Calculated properties

DFT (r2SCAN) run on ordered Hf0.5Ti0.5Ir [Cmcm] finished: Hf 5d partial density of states at the Fermi level per eV per Hf atom = 0.55, Ti 3d partial density of states at the Fermi level per eV per Ti atom = 0.88, Ir 5d partial density of states at the Fermi level per eV per Ir atom = 0.31
DFT (r2SCAN) run on Mo2CrGa [Ama2] finished: Mo 4d partial density of states at the Fermi level per eV per Mo atom = 0.59, Cr 3d partial density of states at the Fermi level per eV per Cr atom = 0.81, Ga 4s partial density of states at the Fermi level per eV per Ga atom = 0.013, Ga 4p partial density of states at the Fermi level per eV per Ga atom = 0.15